{"compound": "the reaction Ru(cyclo[CH2CHCHCHCHCH])(C6H6)* → Ru(C6H6)* + cyclo[CH2CHCHCHCHCH]* on Ru(0001)", "method": "rev-vdW-DF2", "remark": "the barrier may be far too high, as the path may not begin at the reactant's lowest pose", "Ru-C separation at the saddle point for the dissociating bond [angstrom]": 2.60, "absolute value of the transition-state imaginary frequency, frozen slab [cm^-1]": 63, "transition-state net Bader charge of the adsorbate [e]": -0.28, "E_ZPE(TS) − E_ZPE(IS) [eV]": 0.08}